Calculated properties

orthorhombic HfZr2Ti2N5 (space group Immm) by r2SCAN => cell volume per atom 11.0 Å³ per atom
(1 0 0) tetragonal CaRhCoP2 surface (space group I-4m2), thickness t = 3.9 Å by r2SCAN => electronic DOS in a window of about ±0.2 eV centered on the Fermi energy 0.659 states/eV per atom, maximum local spin moment 0.001 μB
monoclinic Pt8AgAu (space group P2/m) by PET-OMat-S (machine-learned potential) => cell volume per atom 15.9 Å³ per atom
rhombohedral YRh2PdGa4 (space group R-3m), neutral Pd vacancy (V(Pd)), supercell size: 32 atoms, reference: pure elements by PBEsol => E_form 1.12 eV
(0 0 1) orthorhombic Sc3Se surface (space group Cmcm), thickness t = 16.9 Å by MACE-MPA-0 (machine-learned potential) => E_surf 1.40 J/m2
La6Rh2CoAu (space group R3), Pt substituting for Rh (next to 1 Au and 6 La), 1 in 8 by PBEsol => electronic DOS in a window of about ±0.4 eV centered on the Fermi energy 0.860 states/eV per atom
(0 0 1) orthorhombic WPt2 surface (space group Cmcm), thickness t = 4.5 Å by HSE06 => calculated bandgap energy 0.00 eV
orthorhombic Cd3ZnS2Te2 (space group Pmm2), I replacing Te (I(Te)) (next to 2 Cd and 2 Zn), substitution level 1/8 by MS1 => calculated maximum gap around the Fermi energy 0.808 eV, calculated highest occupied to lowest unoccupied eigenvalue gap 0.000 eV